With PET-MAD-S 1.6 (machine-learned potential), we obtain for ZnSnBr6 (R-3) a single-crystal elastic constant C44 of 15.10 GPa, a polycrystalline Poisson's ratio ν (Hill average) of 0.288, a longitudinal wave velocity of the polycrystalline aggregate of 3.131 km/s, a transverse wave speed c$_T$ in a polycrystalline solid of 1.708 km/s and an elastic Debye temperature θ$_D$ of 187.2 K.